Simulation summary

Sc2F3Br3, Se substituting for Br in a sheet, 1 in 12
functional: HSE03
remark: doubtful
electron affinity χ: 4.79 eV

Pb₂O₃(010) slab (space group #14), 11.5 Å film
functional: DFT-PBE
electron affinity χ: 4.15 eV